Calculated properties

Task: estimate the r2SCAN result for near-interfacial V_O in an amorphous Al2O3/InGaZn4O7 bilayer, both layers amorphous (6.4 Å from interface 1 in a-InGaZn4O7, coordinated by 1 Ga, 1 In and 2 Zn) (remark: one site in one model; not converged with the cell's size; a lower structure may be missing; the same calculation in HSE06 missed its lab check).
Answer: effective electron correlation energy, U_eff, of the defect in charge state +1 -0.54 eV

Q: What does LAK on r²SCAN geometries give for an O atom (bonded to 3 In; to 3 In and 1 Zn without the defect; 3.89 Å from the defect) at interstitial H (charge -1; as a hydroxyl; nearest metals Zn at 2.4 Å, Zn at 2.5 Å, Ga at 2.5 Å, Ga at 2.5 Å and In at 2.8 Å) in amorphous InGaZnO4 (remark: such values missed their lab check; a learned potential made the glass; metals trap two of the electrons, and in HSE06 such forms are almost never as stable as charge +1)?
A: The electric quadrupole coupling constant C_Q of the O-17 nucleus is 3.75 MHz.

Q: What does r2SCAN give for a Ga atom (bonded to 4 O; 3.27 Å from the defect) at interstitial H (charge +1; as a hydroxyl; nearest metals Zn at 2.4 Å, Zn at 2.5 Å, In at 2.6 Å, Zn at 2.7 Å and Zn at 3.0 Å) in amorphous 1:3:2 indium-gallium-zinc oxide (remark: such values missed their lab check; a learned potential made the glass)?
A: The ⁷¹Ga quadrupolar coupling constant C_Q is -9.5 MHz and the quadrupolar asymmetry parameter η_Q is 0.85.

Task: estimate the r²SCAN+rVV10 result for one Al atom on free-standing monolayer 1T-SnS2 with two S vacancies, one in each face and as close as they can be (where it lands) (remark: this method missed its lab check).
Answer: absolute out-of-plane displacement from the sheet mid-plane 1.40 angstrom

Task: estimate the r²SCAN+rVV10 result for SiH3(NiPr2) adsorbed on hydroxylated rutile SnO2(110), with 4.7 terminal OH and 4.7 bridging OH per nm² (non-dissociative adsorption, θ = 0.78 nm⁻²) (remark: at best metastable, as a reacted form is lower in r2SCAN+rVV10).
Answer: deformation energy of the substrate 0.10 eV, distortion energy of the adsorbate, E_dist,ads 0.04 eV, interaction energy of the deformed adsorbate and surface -0.76 eV and nonlocal dispersion component of E_ads -0.46 eV

Task: estimate the transition-state theory on rev-vdW-DF2//r²SCAN+rVV10 result for the reaction [C4H9O3P]H* + Hf(NMe2)4 → [C4H9O3P]Hf(NMe2)3* + HNMe2 (Hf(NMe2)4 = tetrakis(dimethylamido)hafnium) at a full inhibitor layer of butylphosphonic acid (bound by BuPO3H2 + H* → PC4H10O3* + H2; 5.1 per nm²) on H-terminated Si(100)-(2×1), one H per surface dimer atom (1.18 nm² slab cell, gas phase at 10 Pa) (remark: not checked against measurements; from a constrained structure, not a true saddle; with estimated vibrations).
Answer: Arrhenius activation energy of the surface reaction starting from the adsorbed state at 250 °C 4.63 eV, log10 of the rate constant from the adsorbed state in s⁻¹ at 250 °C -34.7 and log10 of the reaction probability per surface collision at 250 °C -47.9

Task: estimate the r²SCAN+rVV10 on rescaled rev-vdW-DF2 geometries result for H in place of one Sc atom 2.6 Å below the Al/Sc-terminated Al3Sc(111) surface (H sits at the side of the vacancy, whose formation is included) (remark: the same calculation in rev-vdW-DF2 missed its lab check on pure metals; metastable, as the impurity lies lower away from the site).
Answer: substitution energy (H taken from gaseous ½ H2, Sc returned to solid Sc) 2.67 eV and impurity segregation energy, E(this site) − E(same site type 4.9 Å deep) -0.44 eV

Q: What does a collision-limit estimate on PBE0-D3(BJ) give for the gas-phase reaction Ti(iPr)4 → Ti(iPr)3 + iPr (remark: not checked against measurements)?
A: The upper limit of log10 k∞ (k∞ in s⁻¹) at 200 °C is -5.2, the upper limit of log10 k∞ (k∞ in s⁻¹) at 300 °C is -0.8 and the upper limit of log10 k∞ (k∞ in s⁻¹) at 400 °C is 2.3.

Task: estimate the DD-PBE0 on HSE06 geometries result for arsenic at the silicon position next to aluminum at the silicon position (AsSi–AlSi) in alpha-quartz silicon dioxide (charge +1, spin 1/2, about C1 symmetry, nucleus: Al with 4 O at 1.68 to 1.81 Å, part of the defect, 1.81 Å from the atom with the most spin) (remark: HSE06, which gave the structure, may spread the hole too far; the isotropic part lacks core polarization).
Answer: a_iso(²⁷Al) -25.0 MHz and b(²⁷Al) = (A_∥ − A_iso)/2 1.20 MHz

Task: estimate the r²SCAN with HSE06 band edges result for erbium at the titanium position (ErTi) in anatase titania (I41/amd, tetragonal) (remark: a further charge may be stable; this method missed its lab check).
Answer: only thermodynamically stable charge state -1 e

Q: What does harmonic transition-state theory on RPBE//rev-vdW-DF2 give for the reaction SiF* → F* + Si* on Si-terminated C54-TiSi2(111) precovered with 8.8 Si per nm² (1.36 nm² surface supercell)?
A: The log10 of the rate constant of the forward reaction in s⁻¹ at 200 °C is 0.7, the log10 of the rate constant of the forward reaction in s⁻¹ at 300 °C is 2.8, the log10 of the rate constant of the forward reaction in s⁻¹ at 400 °C is 4.3 and the log10 of the reverse rate coefficient in s⁻¹ per surface site at 300 °C, for unit coverages of the reacting species is 3.2.

Task: estimate the r²SCAN-D4//ωB97X-D3(BJ) result for gaseous GaCl2(NH2) (name: amidodichlorogallium) (remark: this method's mean absolute error is over its lab check's limit).
Answer: vertical ionization energy 10.05 eV

Q: What does ωB97X-D3(BJ) give for gaseous HfO⁻ (doublet, anion of: hafnium monoxide)?
A: The interatomic distance d(Hf-O) is 1.783 angstrom.

Q: What does HSE06 give for interstitial Hf in monoclinic HfO2 (P21/c) (charge +1, spin 1/2, about C1 symmetry, nucleus: Hf with 7 O at 2.11 to 2.26 Å and 1 Hf at 2.72 Å, 2.72 Å from the atom with the most spin) (remark: hardly checked against measurements for such a metal; the orbital term is left out, and may be large; the isotropic part lacks core polarization)?
A: The hafnium-177 hyperfine interaction tensor eigenvalue closest to zero is 65.5 MHz, the intermediate-magnitude principal value of the ¹⁷⁷Hf hyperfine tensor is 74.5 MHz and the ¹⁷⁷Hf principal hyperfine coupling constant (largest in magnitude) is 108 MHz.

Q: What does HSE06 on r²SCAN geometries give for ZnO (P63mc) with Sc on 2.78% of the Zn sites (1.2×10²¹ cm⁻³) (periodic array of neutral dopants, at the undoped r2SCAN lattice, no spin-orbit coupling) (remark: not checked against measurements)?
A: The ratio of doped to pristine band group velocity at the Fermi level, with supercell folding corrected for is 1.01, the spectral weight of the unfolded band at the Fermi surface is 99 %, the Sc-projected weight of the band at E_F is 1.0 % and the wavefunction weight of the undoped band on the replaced atom at k_F is 1.3 %.

Task: estimate the ωB97M-V//ωB97X-D3(BJ) result for bond cleavage in gaseous AlHBr⁻ yielding AlH⁻ and a neutral Br atom (remark: not checked against measurements).
Answer: dissociation energy D_0 4.49 eV

Task: estimate the scalar-relativistic r²SCAN result for an isolated pair of neutral Se and Sr atoms (lowest electronic state found, relative to the separate atoms) (remark: not checked against measurements).
Answer: interatomic potential energy U(r) at r = 1.3 Å 51.57 eV, interatomic potential energy U(r) at r = 1.4 Å 35.17 eV, interatomic potential energy U(r) at r = 1.5 Å 23.67 eV, interatomic potential energy U(r) at r = 1.6 Å 15.73 eV, interatomic potential energy U(r) at r = 1.8 Å 5.568 eV and interatomic potential energy U(r) at r = 2 Å 0.164 eV

Task: estimate the optB88-vdW//rev-vdW-DF2 result for the elementary step CH3NC(CH3)(O)NCH3* + * → CH3NC(CH3)O* + CH3N* on Ru(10-11) (remark: the same calculation in rev-vdW-DF2 missed its lab check).
Answer: barrier height from the adsorbed reactant to the transition state 0.51 eV

Q: What does RPBE give for vanadium (V, which isn't a vacancy) on Rh's site next to a vacancy of Rh in Rh (Fm-3m) (in the lowest form on its migration path) (remark: a rival form or path lies close; the same calculation in PBEsol missed its lab check)?
A: The lowest principal value of the force dipole tensor (positive when it dilates the crystal) is -8.9 eV, the intermediate eigenvalue of the elastic dipole tensor (positive for lattice expansion) is -8.9 eV and the elastic dipole tensor, max. principal value (> 0 for expansion) is -8.3 eV.

Q: What does HSE06 give for Mn on Si's site in beta-Si3N4 (P63/m) (net spin 2 μB at charge +1 and 3 μB at charge 0)?
A: The (1+/0) donor level above the valence band is 0.62 eV and the (1+/0) donor level below the conduction band is 5.14 eV.

Q: What does LAK on r²SCAN geometries give for an In atom (with a share of the trapped electrons; neighbours O at 2.16, 2.18, 2.20, 2.22 and 2.33 Å; nearest metal Zn at 3.13 Å; 1.8 Å from the defect) at an O vacancy (charge 0; the missing O was bonded to 2 In and 1 Ga; nearest metals In at 1.7 Å, In at 1.8 Å, Ga at 2.4 Å, In at 3.0 Å and Ga at 3.4 Å) in amorphous 3:2:1 indium-gallium-zinc oxide (remark: such values missed their lab check, which had only other elements; a learned potential made the glass)?
A: The ¹¹⁵In NMR quadrupolar coupling parameter C_Q is -142 MHz and the quadrupolar asymmetry parameter η_Q is 0.65.

Q: What does RPBE//rev-vdW-DF2 give for a homoepitaxial Mo adatom layer on Mo(111) (1.2 nm² surface supercell) (remark: not checked against measurements; lies above a mixture of thinner and denser layers in rev-vdW-DF2)?
A: The integral formation energy per adsorbate at 3.3 nm⁻², Mo(s) reference is 0.12 eV, the integral formation energy per adsorbate at 7.5 nm⁻², Mo(s) reference is 0.04 eV, the integral formation energy per adsorbate at 9.2 nm⁻², Mo(s) reference is 0.11 eV, the integral formation energy per adsorbate at 11.6 nm⁻², Mo(s) reference is 0.03 eV and the integral formation energy per adsorbate at 13.3 nm⁻², Mo(s) reference is 0.04 eV.

Q: What does HSE06 give for a missing carbon atom next to nitrogen at the carbon position (VC–NC) in 4H-silicon carbide (global-minimum configuration found for each charge state) (remark: a charge isn't stable at this strain; not checked against measurements)?
A: The defect level E(0/-1) − E_v, (001) biaxial strain of +2% is 1.959 eV.

Task: estimate the ωB97M(2)//PBE0-D3(BJ) result for the gas-phase reaction P(SiMe3)3 → P(SiMe3)2 + SiMe3.
Answer: bond dissociation enthalpy, ΔH_298 337.7 kJ mol⁻¹

Task: estimate the rev-vdW-DF2 result for Ni(dmap)2 adsorbed on Ni-terminated δ-Ni2Si(100) (axes b < a < c) (dmap: 1-dimethylamino-2-propoxide).
Answer: length of the longest C-N bond within the adsorbed species 1.49 angstrom

Task: estimate the r²SCAN+rVV10 result for wurtzite Al0.75Sc0.25N with Zn on 8.33% of the cation sites and Hf on 8.33% of the cation sites (stress-free, one quasi-random Al28Sc12Hf4Zn4N48 cell, single domain) (remark: this method missed its lab check).
Answer: piezo coefficient d33 23.6 pm/V, piezo coefficient d31 -8.7 pm/V, piezo coefficient d15 -2.9 pm/V and effective d33,f of a film clamped by its substrate, along c 12.41 pm/V

Q: What does LAK + Boltzmann transport with a constant relaxation time give for Nb3B3C (Cmcm, orthorhombic) (structure optimized with r2SCAN, axes chosen so that b > a > c) (remark: the same calculation in r2SCAN missed its lab check on Hall coefficients for a constant mean free path; so anisotropic that a polycrystal's value can lie far from the mean)?
A: The normal Hall coefficient at 295 K (low field along a, negative for n-type conduction) is -7.65 ×10⁻¹⁰ m³/C, the low-field ordinary Hall constant at 295 K for a field applied along the b direction (positive if hole-like) is -2.64 ×10⁻¹⁰ m³/C, the initial slope dρ_H/dB of the ordinary Hall resistivity at 295 K for B ∥ c (negative if electron-like) is -5.54 ×10⁻¹⁰ m³/C and the 295 K ordinary Hall coeff. (low field, avg. over directions, − for electrons, + for holes) is -5.28 ×10⁻¹⁰ m³/C.

Task: estimate the HSE06 result for C on Al's site next to interstitial O in alpha-Al2O3 (R-3c) (charge 0, spin 1/2, about C1 symmetry, nucleus: Al with 6 O at 1.81 to 2.08 Å, 1.88 Å from the atom with the most spin) (remark: this charge is never the stable one; the isotropic part lacks core polarization).
Answer: aluminum-27 A-tensor principal value closest to zero -14.7 MHz, principal ²⁷Al hyperfine coupling of second-largest magnitude -17.8 MHz and largest-magnitude principal value of the ²⁷Al hyperfine tensor -18.2 MHz

Q: What does r²SCAN with semicore states give for an In atom (bonded to 5 O at 2.05 to 2.44 Å) in amorphous 1:3:6 indium-gallium-zinc oxide (pristine, quenched model 3) (remark: such values missed their lab check, which had only other elements; a learned potential made the glass)?
A: The ¹¹⁵In NMR quadrupolar coupling parameter C_Q is -400 MHz.

Task: estimate the scalar-relativistic LDA result for an isolated neutral Ge–Hg atom pair (lowest electronic state found, relative to the separated-atom limit) (remark: not checked against measurements).
Answer: interatomic potential energy U(r) at r = 2.4 Å -1.036 eV

Q: What does ωB97M-V without VV10//ωB97X-D3(BJ) give for gaseous HfF4(NMe3) (name: tetrafluoro(trimethylamine)hafnium) (remark: not checked against measurements)?
A: The rotationally averaged electronic polarisability in the static limit is 12.1 Å^3.

Task: estimate the scalar-relativistic Hartree-Fock result for an isolated neutral N–Ga atom pair (lowest electronic state found, relative to the separated-atom limit) (remark: not checked against measurements).
Answer: interatomic potential energy U(r) at r = 0.125 Å 10352.1 eV, interatomic potential energy U(r) at r = 0.15 Å 7457.0 eV, interatomic potential energy U(r) at r = 0.2 Å 4225.9 eV, interatomic potential energy U(r) at r = 0.25 Å 2638.5 eV, interatomic potential energy U(r) at r = 0.3 Å 1778.5 eV and interatomic potential energy U(r) at r = 0.35 Å 1248.4 eV